Task: estimate the ωB97M-V without VV10//ωB97X-D3(BJ) result for gaseous SiMeCl (name: chloro(methyl)silicon).
Answer: dipole moment 1.75 D

Q: What does rev-vdW-DF2 give for gaseous Pr(C5HMe4)3 (C5HMe4 has SMILES Cc1c(C)c(C)[cH-]c1C) (from the crystal with space group R-3, 2 formula units per primitive cell)?
A: The dipole moment is 0.03 D, the lowest harmonic wavenumber is 36 cm-1 and the mean Pr-C bond length is 2.816 Å.

Q: What does ωB97M-V without VV10//ωB97X-D3(BJ) give for gaseous PtMe3(OH) (name: hydroxotrimethylplatinum)?
A: The dipole moment is 2.23 D.

Q: What does ωB97X-D3(BJ) give for gaseous GeCl3?
A: The dipole moment is 1.22 D.

Q: What does ωB97X-D3(BJ) give for gaseous IrH(SiH3)Cp(CO)?
A: The dipole moment is 4.08 D.

Task: estimate the rev-vdW-DF2 result for gaseous OsC4O4, the monomer of Os3(CO)12 (from the crystal with space group P21/c, 4 formula units per primitive cell).
Answer: dipole moment 0.01 D and lowest harmonic wavenumber 46 cm-1

Task: estimate the ωB97M-V without VV10//ωB97X-D3(BJ) result for gaseous InH3(C2H4) (name: (ethylene)trihydridoindium).
Answer: dipole moment 2.30 D

Task: estimate the scalar-relativistic r2SCAN result for an isolated neutral C–Cs atom pair (for the lowest state found, signed by the polarity of the cesium end).
Answer: dipole moment (1.6 Å apart) 5.38 D, dipole moment (1.8 Å apart) 5.69 D, dipole moment (2 Å apart) 4.62 D and dipole moment (2.2 Å apart) 5.78 D

Task: estimate the PBE0-D3(BJ) result for gaseous BiMe2F.
Answer: dipole moment 3.34 D, HOMO energy -7.18 eV, calculated HOMO-LUMO gap 6.03 eV, zero-point energy 191.7 kJ/mol, standard entropy at 298 K 362 J/(mol K) and harmonic wavenumber of the strongest infrared band 539 cm-1

Q: What does PBE0-D3(BJ) give for gaseous PH2Cl?
A: The dipole moment is 1.44 D, the HOMO energy is -7.74 eV, the calculated HOMO-LUMO gap is 6.54 eV, the zero-point energy is 48.6 kJ/mol, the standard entropy at 298 K is 256 J/(mol K) and the harmonic wavenumber of the strongest infrared band is 518 cm-1.

Q: What does PBE0-D3(BJ) give for gaseous AuMe3(SMe2)?
A: The dipole moment is 4.43 D, the HOMO energy is -6.19 eV, the calculated HOMO-LUMO gap is 5.74 eV, the zero-point energy is 491.2 kJ/mol, the standard entropy at 298 K is 481 J/(mol K) and the harmonic wavenumber of the strongest infrared band is 3021 cm-1.

Q: What does ωB97M-V without VV10//ωB97X-D3(BJ) give for gaseous GeH2(tBu) (name: (tert-butyl)dihydridogermanium)?
A: The dipole moment is 0.99 D.

Q: What does scalar-relativistic r2SCAN give for an isolated neutral B–Hf atom pair (for the lowest state found, signed by the polarity of the hafnium end)?
A: The dipole moment (0.15 Å apart) is -0.08 D, the dipole moment (0.2 Å apart) is -0.06 D, the dipole moment (0.25 Å apart) is -0.01 D, the dipole moment (0.3 Å apart) is 0.63 D, the dipole moment (0.35 Å apart) is 0.77 D and the dipole moment (0.4 Å apart) is 0.81 D.

Q: What does PBE0-D3(BJ) give for gaseous NbCl3?
A: The dipole moment is 0.95 D, the HOMO energy is -6.39 eV, the calculated HOMO-LUMO gap is 2.85 eV, the zero-point energy is 8.4 kJ/mol and the standard entropy at 298 K is 355 J/(mol K).

Q: What does ωB97M-V without VV10//ωB97X-D3(BJ) give for gaseous AlCl3(PMe3) (name: trichloro(trimethylphosphine)aluminium)?
A: The dipole moment is 7.46 D.

Q: What does rev-vdW-DF2 give for gaseous Cu(C7H10F6NO2)2 (C7H10F6NO2 has SMILES COCCNCC([O-])(C(F)(F)F)C(F)(F)F) (from the crystal with space group P-1, 3 formula units per primitive cell)?
A: The dipole moment is 5.16 D, the lowest harmonic wavenumber is 20 cm-1, the mean Cu-O bond length is 1.919 Å and the mean Cu-N bond length is 2.019 Å.

Task: estimate the ωB97M-V without VV10//ωB97X-D3(BJ) result for gaseous CuCl2 (name: copper dichloride).
Answer: dipole moment 0.01 D

Q: What does scalar-relativistic r2SCAN give for an isolated neutral He–Co atom pair (for the lowest state found, signed by the polarity of the cobalt end)?
A: The dipole moment (0.6 Å apart) is 2.12 D, the dipole moment (0.7 Å apart) is 1.99 D, the dipole moment (0.8 Å apart) is 1.72 D, the dipole moment (0.9 Å apart) is 1.36 D, the dipole moment (1 Å apart) is 0.87 D and the dipole moment (1.1 Å apart) is 0.16 D.

Task: estimate the rev-vdW-DF2 result for gaseous Au(C11H20N2)(Me) (C11H20N2 has SMILES CC(C)(C)n1[c-][n+](C(C)(C)C)cc1) (from the crystal with space group P21/c, 8 formula units per primitive cell).
Answer: dipole moment 6.69 D and mean Au-C bond length 2.063 Å

Task: estimate the ωB97M-V without VV10//ωB97X-D3(BJ) result for gaseous CH2FCH=CH2 (name: 3-fluoropropene).
Answer: dipole moment 1.76 D and mean static electronic polarizability 6.02 Å³

Q: What does ωB97M-V without VV10//ωB97X-D3(BJ) give for gaseous TiCpBr (name: bromo(cyclopentadienyl)titanium)?
A: The dipole moment is 3.59 D.

Q: What does PBE0-D3(BJ) give for gaseous Se(OH)2?
A: The dipole moment is 0.08 D, the HOMO energy is -6.60 eV, the calculated HOMO-LUMO gap is 5.63 eV, the zero-point energy is 74.8 kJ/mol, the standard entropy at 298 K is 284 J/(mol K) and the harmonic wavenumber of the strongest infrared band is 466 cm-1.

Q: What does rev-vdW-DF2 give for gaseous Ru(C5Me5)2 (from the crystal with space group Cmce, 2 formula units per primitive cell, hypothetical packing copied from the Fe analogue)?
A: The dipole moment is 0.00 D, the lowest harmonic wavenumber is 13 cm-1 and the mean Ru-C bond length is 2.184 Å.

Task: estimate the scalar-relativistic r2SCAN result for an isolated neutral B–Si atom pair (for the lowest state found, signed by the polarity of the silicon end).
Answer: dipole moment (0.3 Å apart) 0.30 D, dipole moment (0.35 Å apart) 0.73 D, dipole moment (0.4 Å apart) 1.10 D, dipole moment (0.45 Å apart) 1.34 D, dipole moment (0.5 Å apart) 1.48 D and dipole moment (0.6 Å apart) 1.58 D

Q: What does ωB97M-V without VV10//ωB97X-D3(BJ) give for gaseous CMe (name: methylcarbon)?
A: The dipole moment is 2.65 D.

Q: What does rev-vdW-DF2 give for gaseous Zr(C5Me5)(BH4)2Cl (from the crystal with space group P21/c, 4 formula units per primitive cell)?
A: The dipole moment is 5.50 D, the mean Zr-Cl bond length is 2.405 Å, the mean Zr-C bond length is 2.515 Å and the mean Zr-B bond length is 2.340 Å.

Q: What does PBE0-D3(BJ) give for gaseous Al(dmap)(CH3)2 (dmap: 1-dimethylamino-2-propoxide)?
A: The dipole moment is 4.85 D, the HOMO energy is -6.55 eV, the calculated HOMO-LUMO gap is 6.13 eV, the zero-point energy is 643.6 kJ/mol and the standard entropy at 298 K is 480 J/(mol K).

Task: estimate the ωB97M-V without VV10//ωB97X-D3(BJ) result for gaseous [TaF5]2 (name: tantalum pentafluoride dimer).
Answer: dipole moment 0.00 D

Task: estimate the ωB97X-D3(BJ) result for gaseous Ru(dmpd)(CH3) (dmpd: 2,4-dimethylpentadienyl).
Answer: dipole moment 2.42 D

Task: estimate the PBE0-D3(BJ) result for gaseous TiCpCl3.
Answer: dipole moment 4.38 D, HOMO energy -7.89 eV, calculated HOMO-LUMO gap 5.03 eV, zero-point energy 235.6 kJ/mol, standard entropy at 298 K 400 J/(mol K) and harmonic wavenumber of the strongest infrared band 447 cm-1

Q: What does ωB97X-D3(BJ) give for gaseous Hf(OSiF(OSiH3)2)(CH3)Cp2?
A: The dipole moment is 3.62 D.

Q: What does ωB97M-V without VV10//ωB97X-D3(BJ) give for gaseous SiH3(OSiMe3) (name: (trimethylsiloxy)silane)?
A: The dipole moment is 1.04 D.